Zr6HfSc (space group #38)
functional: r2SCAN+D3(BJ)-ATM+SOC
electronic density of states near the Fermi level (within about 0.4 eV): 0.872 states/eV per atom

AuNb7 (space group #123), neutral interstitial boron, 32-atom cell
functional: rMS-RPBEl
electronic density of states near the Fermi level (within about 0.4 eV): 0.853 states/eV per atom

Ba4SrGaAl5 (space group P-6m2), In substituting for Ga, 1 in 4
functional: HSE
electronic density of states near the Fermi level (within about 0.4 eV): 0.544 states/eV per atom

Ga2ZnSc3 (space group #123), neutral gallium vacancy, 24-atom cell
functional: DFT-LDA
electronic density of states near the Fermi level (within about 0.4 eV): 0.721 states/eV per atom

VP2O7 (space group P21), Cr substituting for V, 1 in 4
functional: GGA-PBEsol
electronic density of states near the Fermi level (within about 0.4 eV): 0.308 states/eV per atom
spin polarization P close to the Fermi level: 96.15 %
total spin moment per cell: 5 μB
largest atomic spin magnetic moment: 2.283 μB

AlCu3 (space group #59), sodium incorporated on the aluminum sublattice, 12.5% Na
functional: DFT-LDA
electronic density of states near the Fermi level (within about 0.4 eV): 0.303 states/eV per atom

η2-CuAl (space group #12), nickel incorporated on the copper sublattice (site 2 of 3), 1 in 15
functional: HSE
electronic density of states near the Fermi level (within about 0.4 eV): 0.166 states/eV per atom

Y2ScIrGa3Sn2 (space group Amm2)
functional: GGA-PBEsol
electronic density of states near the Fermi level (within about 0.4 eV): 0.345 states/eV per atom
Voigt–Reuss–Hill shear modulus: 53.32 GPa
Young's modulus E in the Hill approximation: 133.1 GPa
Γ-point frequency of the computational cell's topmost phonon branch: 226.3 cm-1
Poisson's ratio (Hill): 0.248
polycrystalline longitudinal elastic wave velocity vl: 4.523 km s⁻¹

Mg2IrCuO6 (space group R3), neutral Cu vacancy, 40-atom cell
functional: mBEEF
electronic density of states near the Fermi level (within about 0.4 eV): 0.599 states/eV per atom

Sc5Si2Sb (space group #69), neutral antimony vacancy, 32-atom cell
functional: DFT-LDA
electronic density of states near the Fermi level (within about 0.4 eV): 1.276 states/eV per atom

Sn5SiGe6 (space group P1), neutral Ge-on-Sn antisite (next to 1 Ge, 2 Si and 1 Sn), 24-atom cell
functional: WC
electronic density of states near the Fermi level (within about 0.4 eV): 0.104 states/eV per atom

Ir3V (space group #221)
functional: vdW-DF
electronic density of states near the Fermi level (within about 0.4 eV): 0.744 states/eV per atom

Pt2Te3 (space group #12)
functional: TM
electronic density of states near the Fermi level (within about 0.4 eV): 0.341 states/eV per atom

PdPtTi2 (space group #65), cadmium incorporated on the palladium sublattice, 1 in 8
functional: r²SCAN
electronic density of states near the Fermi level (within about 0.4 eV): 1.046 states/eV per atom

MnAuCuAl (space group F-43m)
functional: DFT-LDA
remark: doubtful
electronic density of states near the Fermi level (within about 0.4 eV): 0.360 states/eV per atom
spin polarization P close to the Fermi level: -18.12 %

TiMo3Ge7Si (space group Pm), neutral Ti-on-Mo antisite (site 3 of 3), 24-atom cell
functional: r²SCAN
electronic density of states near the Fermi level (within about 0.4 eV): 0.435 states/eV per atom

TaZr5Sb2 (space group #15), neutral antimony-on-tantalum antisite defect, 32-atom cell
functional: HLE17
electronic density of states near the Fermi level (within about 0.4 eV): 0.953 states/eV per atom

Sn2GeSi (space group #8), neutral germanium-on-silicon antisite defect (site 1 of 3), 24-atom cell
functional: GGA-PBEsol
remark: doubtful: the average over energy may be far from the value at the Fermi level itself, and can even change the other way
electronic density of states near the Fermi level (within about 0.4 eV): 0.082 states/eV per atom

Ta3Nb2Au (space group P4/mmm), neutral Au vacancy, 24-atom cell
functional: TPSS
electronic density of states near the Fermi level (within about 0.4 eV): 1.003 states/eV per atom

Zr7HfN8 (space group #12)
functional: r2SCAN+SOC
electronic density of states near the Fermi level (within about 0.4 eV): 0.326 states/eV per atom

Ga3B5N4As4 (space group #8), neutral arsenic-on-gallium antisite defect (next to 1 N), 32-atom cell
functional: r²SCAN
remark: doubtful
electronic density of states near the Fermi level (within about 0.4 eV): 0.081 states/eV per atom

Fe3V2Ge (space group #194)
functional: GGA-PBEsol
electronic density of states near the Fermi level (within about 0.4 eV): 1.091 states/eV per atom
spin polarization P close to the Fermi level: 8.57 %
largest atomic spin magnetic moment: 1.514 μB

Ga3AuNi4 (space group #123), neutral nickel vacancy, 32-atom cell
functional: GGA-PBEsol
electronic density of states near the Fermi level (within about 0.4 eV): 0.486 states/eV per atom

Ta2Hf2C3 (space group #160)
functional: MVS
remark: doubtful: the average over energy may be far from the value at the Fermi level itself, and can even change the other way
electronic density of states near the Fermi level (within about 0.4 eV): 0.343 states/eV per atom

NbGeAs (space group #129)
functional: HSE
electronic density of states near the Fermi level (within about 0.4 eV): 0.210 states/eV per atom

Mn3Hf2Ge (space group #166), neutral manganese vacancy, 24-atom cell
functional: HSE
electronic density of states near the Fermi level (within about 0.4 eV): 0.564 states/eV per atom
spin polarization P close to the Fermi level: -27.57 %
total spin moment per cell: 28.35 μB
largest atomic spin magnetic moment: 3.436 μB

Ga12Ni3Fe (space group #38)
functional: HSE
electronic density of states near the Fermi level (within about 0.4 eV): 0.254 states/eV per atom

Ag5Hf (space group #123)
functional: HSE
electronic density of states near the Fermi level (within about 0.4 eV): 0.435 states/eV per atom

Ga6N3P2As (space group Pm)
functional: mBEEF
electronic density of states near the Fermi level (within about 0.4 eV): 0.026 states/eV per atom

Ag9ZnIn2 (space group P4/mmm), Cd substituting for In, 1 in 4
functional: r²SCAN
electronic density of states near the Fermi level (within about 0.4 eV): 0.284 states/eV per atom

WC-type NbN, molybdenum incorporated on the niobium sublattice, 1 in 18
functional: GGA-PBEsol
electronic density of states near the Fermi level (within about 0.4 eV): 0.108 states/eV per atom

Mn4MoV (space group #216), neutral vanadium-on-molybdenum antisite defect, 24-atom cell
functional: HSEsol
electronic density of states near the Fermi level (within about 0.4 eV): 0.783 states/eV per atom